Simulation summary

oxygen-vacancy–fluorine complex near the interface of an amorphous HfO₂ film on amorphous InGa₃Zn₂O₈, 1.0 Å from interface 1 on the amorphous HfO₂ side | DFT-HSE06 (remark: one site in one model; shallow levels aren't counted; includes a wider rearrangement of the stack) | charge state stable throughout the band gap of amorphous InGa₃Zn₂O₈: 1 e